Calculated properties

## LaNdH6 (R-3m), +1.5% biaxial strain in the (0001) plane, other dimensions held
PET-OMat-S (machine-learned potential) results
strain energy per atom: 2.999 meV per atom
mean in-plane normal stress in the tension-positive convention: 2.976 GPa

## GeS (F-43m)
r2SCAN results
remark: doubtful: it includes the strain energy of another functional's geometry
ΔHf: 0.15 eV atom⁻¹
expt.: GeS (orthorhombic, Pnma): formation enthalpy = -69 kJ/mol

## In3GaTe4, free-standing 2D crystal, -3% biaxial strain in its plane
PBE+D3(BJ) results
remark: doubtful
VBM depth below vacuum: 5.29 eV

## WTi2ReS8 (#187), -0.8% biaxial strain in the (0001) plane
PBE+D3(BJ) results
lattice strain Δd/d0 of the (0001) planes: 0.224 %